formula	system	functional	remark	r(Ti-H) [Å]	shortest Ti-Si bond distance [Å]	distance from Ti to its farthest bonded Si neighbor [Å]	r(Ti_surf–C_ads) [Å]	r(Ti_surf–Zn_ads) [Å]
bare C54-TiSi2(001)	surface Ti atom (bonded to H and 8 Si, and to C and Zn of the adsorbate; 0.1 Å above the adsorbate-free surface's top heavy atom; one of 2 alike) beside intact adsorbed ZnEt2, coverage 0.64 per nm²	r2SCAN+rVV10	the thin slab distorts; the surface is metastable, as it has a lower form	2.10	2.57	3.03	2.57	2.76